DFT results

[r²SCAN] Ba2ReH7 (#8), +1.6% biaxial strain in the (001) plane (remark: without LO-TO splitting): highest phonon wavenumber at q = 0 (without LO–TO splitting) = 1986 cm⁻¹
[r2SCAN+D4] ordered Al0.5In0.5O (#107), -2% uniaxial strain along [110] (remark: without LO-TO splitting): highest phonon wavenumber at q = 0 (without LO–TO splitting) = 688 cm⁻¹
[PBEsol] SrGa4O7 (C2/c), +0.75% uniaxial strain along [010] (remark: without LO-TO splitting): highest phonon wavenumber at q = 0 (without LO–TO splitting) = 797 cm⁻¹
[r²SCAN] SbGa2Al2N5 (#160) (remark: without LO-TO splitting): highest phonon wavenumber at q = 0 (without LO–TO splitting) = 759 cm⁻¹
[PET-OMAD-S (machine-learned potential)] CuCd2GaS4 (I-4) (remark: without LO-TO splitting): highest phonon wavenumber at q = 0 (without LO–TO splitting) = 338 cm⁻¹
[r²SCAN] ScReNi4 (#216) (remark: without LO-TO splitting): highest phonon wavenumber at q = 0 (without LO–TO splitting) = 384 cm⁻¹
[PET-MAD-S 1.6+D3(BJ) (machine-learned potential)] LaH2I (#164), +3.6% shear strain between [11-20] and [0001] (remark: without LO-TO splitting): highest phonon wavenumber at q = 0 (without LO–TO splitting) = 1027 cm⁻¹
[r²SCAN] ordered Hf0.75Ti0.25P (#156), at 5 GPa (remark: without LO-TO splitting): highest phonon wavenumber at q = 0 (without LO–TO splitting) = 409 cm⁻¹
[LDA] cubic TiAl3, +1% uniaxial strain along [110], other dimensions held (remark: without LO-TO splitting): highest phonon wavenumber at q = 0 (without LO–TO splitting) = 353 cm⁻¹
[PET-OMat-S (machine-learned potential)] CaNiGe (#129) (remark: without LO-TO splitting): highest phonon wavenumber at q = 0 (without LO–TO splitting) = 222 cm⁻¹
[PET-OMat-S (machine-learned potential)] cubic MnZrF6, -0.5% biaxial strain in the (001) plane (remark: without LO-TO splitting): highest phonon wavenumber at q = 0 (without LO–TO splitting) = 627 cm⁻¹
[PBEsol] Rb2AuI (#123) (remark: without LO-TO splitting): highest phonon wavenumber at q = 0 (without LO–TO splitting) = 92 cm⁻¹
[HSE06] Rb2PdF5 (P4/mmm), at 5 GPa (remark: without LO-TO splitting): highest phonon wavenumber at q = 0 (without LO–TO splitting) = 566 cm⁻¹
[PBEsol] HfZn3 (Pm-3m) (remark: without LO-TO splitting): highest phonon wavenumber at q = 0 (without LO–TO splitting) = 195 cm⁻¹
[PBEsol] Ti3AlC (Pm-3m), +1.2% biaxial strain in the (001) plane (remark: without LO-TO splitting): highest phonon wavenumber at q = 0 (without LO–TO splitting) = 720 cm⁻¹
[r²SCAN] NaBaSeF (P4/nmm), on the lattice of NaBaTeF (remark: without LO-TO splitting): highest phonon wavenumber at q = 0 (without LO–TO splitting) = 254 cm⁻¹